SiMe3(NMe2) adsorbed on bare GaN(10-10), molecular adsorption, coverage 1.01 nm⁻² by RPBE-D3//r²SCAN+rVV10 (remark: not checked against measurements; at best metastable, as a reacted form is lower in r2SCAN+rVV10) -> ΔE_ads (negative means binding) -1.54 eV
polar orthorhombic (Pca21) ZrO2 with Lu on 6.25% of the cation sites and compensating vacancies on 1.56% of the O sites, (111) film with εxx = εyy = 0% in the film plane, one quasirandom Zr30Lu2O63 supercell, monodomain, index 1 for the long axis, index 3 for the polarization direction relative to fluorite by r²SCAN+rVV10 -> frozen-ion piezoelectric constant e33 0.62 C m⁻², ion-relaxation contribution to e33 -1.98 C m⁻², clamped-ion C33 417 GPa